DFT results

r²SCAN with HSE06 band edges predicts that vanadium incorporated on the La sublattice in hexagonal La₂O₃ (remark: less sure for a partly filled d or f shell; r2SCAN misplaces the host's 4f levels; the host's gap may be too narrow; this method missed its lab check) has an ε(2+/+) − Ev of 2.74 eV, an Ec − ε(2+/+) of 2.54 eV, an ε(+/0) − Ev of 3.17 eV, an Ec − ε(+/0) of 2.12 eV, an ε(0/-) − Ev of 4.30 eV and an Ec − ε(0/-) of 0.99 eV.

DD-RSH-CAM predicts that B in an interstitial position (Bᵢ) in alpha-Si₃N₄ (space group No. 159) (remark: a lower state may be missing; this method missed its lab check) has an ε(3+/2+) − Ev of 2.31 eV, an Ec − ε(3+/2+) of 4.94 eV, an ε(-/3-) − Ev of 4.83 eV and an Ec − ε(-/3-) of 2.42 eV.